Calculated properties

wurtzite gallium mononitride in P6₃mc, No. 186, calcium at the gallium position, charge +1, spin 1, about Cs symmetry, nucleus: Ga with 4 N at 1.92 to 1.96 Å, 1.96 Å from the atom with the most spin, mean of 4 alike / DD-PBE0 on HSE06 geometries / quadrupole coupling eQVzz/h of ⁶⁹Ga 20.4 MHz / net spin on the atom (in its Voronoi cell) -0.007 electrons